4H-SiC(0001) slab with every top-layer silicon atom terminated by one hydrogen atom, Mo(CO)6 adsorbed, surface cell area 0.98 nm² | optB88-vdW//r2SCAN+rVV10 (remark: not checked against measurements; on the hexagonally stacked one of this polytype's two terraces) | molecular adsorption energy (negative if bound) -0.40 eV